An O atom (bonded to 3 Ga and 1 Zn at 1.88 to 2.14 Å) in amorphous Ga-Zn oxide (Ga:Zn = 1:2) (defect-free, quenched sample 6) was studied in LAK on r2SCAN geometries (remark: such values missed their lab check; a learned potential made the glass; the sign means little, as η is near 1), where its ¹⁷O quadrupole coupling constant (C_Q) equals -2.42 MHz.
A complex of hafnium-site aluminum and hafnium-site aluminum in m-HfO2 (total magnetization (μB): 0 for q = 0, 1 for q = -1, metastable minimum for q = -1) was studied in DD-r2SCAN (remark: a lower electronic state was found; one charge is never the lowest (negative U); such values missed their lab check), where its structural relaxation energy of the q = 0 state from the atomic positions of the q = -1 state equals 3.39 eV, its electron–phonon coupling strength (Huang–Rhys factor) in charge state 0, from the geometry of charge state -1 equals 54, its effective phonon energy at charge 0, 0/-1 configuration coordinate equals 61 meV and its effective phonon energy at charge -1, 0/-1 configuration coordinate equals 27 meV.
An N atom (in C8H24N4Ta; bonded to 2 C and Ta; one of 2 alike) of reacted Ta(NMe2)5 (split into C8H24N4Ta (on Al and N) and C2H6N (on Al)) on clean AlN(10-10) (surface concentration Γ = 0.59 nm⁻²) was studied in r2SCAN ΔSCF on r2SCAN+rVV10 geometries (remark: its lab check passed, but had no case like this; other products may be lower), where its binding energy Eb of the nitrogen 1s level with respect to the vacuum level of the surface without adsorbates (calibrated to one measured line) equals 404.40 eV, its N 1s binding energy shift relative to the substrate peak equals 3.29 eV, its initial-state component of the N 1s binding energy shift with respect to the substrate line equals 3.17 eV and its final-state contribution to the N 1s core-level shift relative to the substrate peak equals 0.12 eV.
regular As-As bond + Cl, near the Al2O3/In0.5Ga0.5As(001) interface, As-terminated (1.2 Å below the upper Al2O3/As-terminated In0.5Ga0.5As(001) interface (interface 1), in the In0.5Ga0.5As) was studied in TASK (remark: one site in one model; one charge is only metastable; the passivant doesn't stay bonded at the defect; includes a wider rearrangement of the stack; the same calculation in HSE06 missed its lab check), where its trap energy ET − EV for the +2/0 transition, with respect to the In0.5Ga0.5As valence band equals -0.69 eV and its trap energy ET − EV for the +1/0 transition, with respect to the In0.5Ga0.5As valence band equals -0.95 eV.
Vacancy-assisted diffusion of substitutional chlorine on oxygen sites in argutite (GeO2) (path: the lowest for long-range travel, charge +3) was studied in PBEsol (remark: the pair may not be bound; a rival form or path lies close; not checked against measurements), where its ΔP_min, lowest principal value of the transition-state elastic dipole tensor less the orientational average of the ground-state one (P > 0 for expansion) equals -6.3 eV, its middle eigenvalue of ΔP = P_saddle − ⟨P_ground state⟩, with ⟨ ⟩ the average over orientations (positive for lattice expansion) equals 4.9 eV and its largest eigenvalue of ΔPij = Pij(saddle) − ⟨Pij(ground state)⟩ averaged over orientations (positive for lattice expansion) equals 9.8 eV.
N_i at the C-terminated core of the 90° Shockley partial in CSi in F-43m (Burgers vector 1/6⟨112⟩, line along ⟨110⟩, glide plane (111), core structure: glide set, with the double-period reconstruction, one defect per 12.3 Å of line) was studied in HSE06 on r2SCAN geometries (remark: the same calculation in r2SCAN missed its lab check in Si), where its defect–dislocation binding energy at EF = EV + 0.55 eV, positive for attraction equals 3.61 eV and its defect–dislocation binding energy at EF = EV + 2.23 eV, positive for attraction equals 4.38 eV.
Within rev-vdW-DF2, Ir(CH2CHCHCH2)Cp adsorbed on Ir(111) precovered with 5.6 NH per nm² (cell cross-section 1.61 nm^2) (remark: this method missed its lab check on clean surfaces; the layer has a lower arrangement that the search missed; the search may have missed a lower arrangement of the layer) is found to have a formation energy (against Ir(CH2CHCHCH2)Cp(g)) of -0.89 eV.
Within PBEsol, polar Pca2₁ Hf0.5Zr0.5O2 containing Er on 6.25% of cation sites together with compensating O-site vacancies on 1.56% of O sites (lattice-matched to the polar phase's (001) plane under +2% biaxial strain, own minimum-energy orientation, cation disorder from a single Hf15Zr15Er2O63 SQS) (remark: not checked against measurements) is found to have a smallest of the three pseudocubic lattice parameters of 4.988 Å, a pseudocubic lattice parameter bpc, with apc ≤ bpc ≤ cpc of 5.150 Å and a longest pseudocubic lattice parameter of 5.357 Å.
gaseous TaOI2 (name: diiodooxotantalum) was studied in binary-encounter-Bethe (BEB) theory on G0W0 levels//ωB97X-D3(BJ) (remark: not checked against measurements), where its maximum total electron-impact ionization cross section equals 16.7 Å² and its incident electron energy at maximum ionization cross section equals 61 eV.
Within r2SCAN, Ta on Ir's site in IrO2 in P42/mnm (rich limits set by the pure elements or spontaneous vacancies, ignoring other compounds) (remark: not checked against measurements) is found to have a dissolution energy of Ta from bulk Ta (Ir-rich) of -6.34 eV and a dissolution energy of Ta from bulk Ta (O-rich) of -9.19 eV.
Within r2SCAN, interstitially incorporated Ge in amorphous ZrO2 (ground-state site in each structural model, averaged over models) (remark: not checked against measurements; a learned potential made the glass; charge or spin leaves the guest in some cells) is found to have a trap level Et − Ev (2+/0) of 3.16 eV.
Within RPBE//rev-vdW-DF2, the reaction Co(iPr-dad)2* → Co(CH3CH(CH3)NCHCNCH(CH3)CH3)(iPr-dad)* + H* on Co/Si-terminated CoSi2(110) (iPr-dad: 1,4-diisopropyl-1,4-diazabutadiene) (remark: the reactant is unbound in this method, so this means little) is found to have an activation energy from the adsorbed reactant of 1.15 eV.
An O atom (bonded to 1 In and 3 Zn; 3.20 Å from the defect) at interstitial H (charge -1; as a hydroxyl; nearest metals Zn at 2.4 Å, Zn at 2.4 Å, Zn at 2.4 Å, Zn at 2.6 Å and Zn at 2.7 Å) in a-InZnO (In:Zn = 1:5) was studied in r2SCAN (remark: not checked against measurements; a learned potential made the glass; metals trap two of the electrons, and in HSE06 such forms are almost never as stable as charge +1; includes a lasting rearrangement of the glass; without the cell's charged background, about 0.2 eV higher per unit of positive charge; with the core hole its sign may differ), where its initial-state contribution to the O 1s binding energy shift from the average over O atoms in the defect-free film equals 0.13 eV and its initial-state O 1s core-level binding energy shift relative to the same atom in the defect-free structure equals -0.11 eV.
the gas-phase proton-transfer reaction WOCl2I2 + HI → WOClI3 + HCl was studied in PBE0-D3(BJ)//ωB97X-D3(BJ) (remark: the same calculation in ωB97M-V missed its lab check on transition metals' reaction enthalpies), where its ΔH_rxn at 298 K equals 5.2 kJ/mol.
a Ga DB (3 N back-bonds) with Ge on the Ga site, SiO2 on polar GaN, near-interface (0.6 Å from the SiO2/Ga-face GaN(0001) interface (interface 1), on the GaN side) was studied in r2SCAN (remark: one site in one model; the defect moves or rebonds away from this site; the same calculation in HSE06 missed its lab check), where its trap energy ET − EV for the +2/+1 transition, with respect to the GaN valence band equals 0.57 eV.
Within PBE0-D3(BJ)/SMD//B3LYP-D4, the formation of Ge(GeH3)3(ONH2) and GeH4 from NH2OH and Ge(GeH3)4 in aqueous solution (undissociated species, c = 1 mol/L, pure H2O as implicit solvent only) (remark: checked against only a few measurements) is found to have a Gibbs free energy change for the reaction at 25 °C of 40.6 kJ/mol.